Calculated properties

Compound & Symmetry & System & Functional & Result \\
\hline
Si$_{11}$C$_{3}$ & No. 8 & point defect Sn$_{\mathrm{Si}}$ (site 7 of 11), 1 of 33 replaced & hybrid DFT (HSE06) & electronic DOS in a window of about ±0.4 eV centered on the Fermi energy 0.096 states/eV per atom \\
Cd$_{2}$As$_{2}$O$_{7}$ & No. 2 & - & DFT (r2SCAN) & formation energy from the elements -1.44 eV atom⁻¹ \\
CaPt2AlGe & P4/nmm & Pb substituting for Al, 10% Pb & r²SCAN+SOC & electronic DOS in a window of about ±0.4 eV centered on the Fermi energy 0.502 states/eV per atom \\
MnNi2Al3 & - & (110) film, about 8 Å thick, with In for the outermost Al & TM & total magnetic moment per atom 0.45 μB per atom \\
AsS$_{2}$ & No. 5 & - & r²SCAN+D3(BJ)-ATM & hole effective mass m$_{h}$* harmonically averaged over directions 0.641 m0 \\
LaY$_{5}$P$_{6}$ & No. 12 & - & AM05 & electronic DOS in a window of about ±0.4 eV centered on the Fermi energy 0.133 states/eV per atom \\
YNi$_{2}$Cu$_{4}$ & - & film with its surfaces parallel to the (101) planes, roughly 8 angstroms thick, using the ordered phase's crystallographic axes & DFT (r2SCAN) & electronic DOS in a window of about ±0.2 eV centered on the Fermi energy 0.606 states/eV per atom \\
Mg2Zr2Zn & I4/mmm & (001) surface, 10.3 Å film & DFT (r2SCAN) & calculated VBM–CBM gap 0.00 eV \\